a-SiO₂ (4.1 OH/nm²), reaction [C2F3O2]* + Mo(CO)6 → [C2F3O2]Mo(CO)5* + CO at a full inhibitor layer of CF3COOH (bound by CF3COOH + OH* → C2O2F3* + H2O; 3.4 per nm²), 1.45 nm² cell
functional: HSE06-D3(BJ)//r2SCAN+rVV10
remark: not checked against measurements; an unconfirmed saddle; one patch of a glass that a learned potential made; the slab has a lower form
apparent barrier (transition state vs. separated reactants): 0.96 eV
activation energy E_a referenced to the adsorbed state: 1.47 eV